First-principles data

When the (111) surface of Sr$_{2}$LaBiO$_{6}$ (strontium lanthanum bismuth oxide) (space group P2$_{1}$/c) is calculated with r²SCAN, the surface energy is 0.97 J/m².
We ran r²SCAN on the (11$\bar{2}$3) surface of MnCo$_{3}$Si$_{4}$ (manganese cobalt silicide) (space group R3) and found that its surface energy is 1.94 J/m².
We ran r²SCAN on the (11-23) surface of Cd4TeS3 (space group R3m) and found that its surface energy is 0.45 J/m².
We ran r²SCAN on the (112) surface of GeNi$_{5}$Si (space group P4/mmm) (treated as non-magnetic) and found that its surface energy is 1.94 J/m².
When the (010) surface of Ir$_{2}$Si (iridium silicide) (space group Pnma) is calculated with r²SCAN, the surface energy is 2.42 J/m².
When the (101) surface of Pr-Cu-Bi compound Pr$_{4}$Cu$_{3}$Bi$_{8}$ (space group P$\bar{4}$2m) is calculated with r²SCAN, the surface energy is 0.73 J/m².
We ran r2SCAN+rVV10 on the (20$\bar{3}$) surface of Eu$_{2}$Zn$_{2}$As$_{3}$ (europium zinc arsenide) (space group C2/m) and found that its surface energy is 0.78 J/m².
When the (201) surface of As$_{8}$B$_{15}$InP$_{8}$ (space group C2) is calculated with r²SCAN, the surface energy is 1.37 J/m².
When the (010) surface of MgZnSe$_{2}$ (magnesium zinc selenide) (space group Pmn2$_{1}$) is calculated with r2SCAN+rVV10, the surface energy is 0.54 J/m².
When the (100) surface of Nb-Au-Al compound NbAuAl$_{2}$ (space group P4/mmm) is calculated with r²SCAN, the surface energy is 1.93 J/m².
When the (110) surface of Mg$_{4}$Rh$_{7}$As$_{6}$ (magnesium rhodium arsenide) (space group Im$\bar{3}$m) is calculated with r²SCAN, the surface energy is 1.28 J/m².
We ran r²SCAN on the (301) surface of Sc2Zn2In (space group P4/mbm) and found that its surface energy is 1.35 J/m².